Computed values

Crystal  Symmetry  Functional  Calculated bandgap [eV]
AsLuO6Sr2  C2/m  hybrid DFT (HSE06)  5.57